First-principles data

[DFT (PBEsol)] Ga2TeSe4 (space group I4/m, tetragonal): average electron effective mass = 0.20 m0